* TaIrSi (Pnma), (112) surface: DFT (r2SCAN) workfunction 4.71 eV
* Y7Zr8VN16 (P-1, No. 2): DFT (r2SCAN) E_form -1.91 eV/atom